| compound | space group | functional | result |
|---|---|---|---|
| Rb2Ag2MgCl6 | R-3m | r²SCAN+rVV10 | E above hull 95 meV/atom; cohesive energy per atom 3.23 eV/atom; calculated density 3.37 g/cm³ |
| CsLiSe3Th | #63 | r²SCAN+rVV10 | enthalpy of formation -1.83 eV/atom |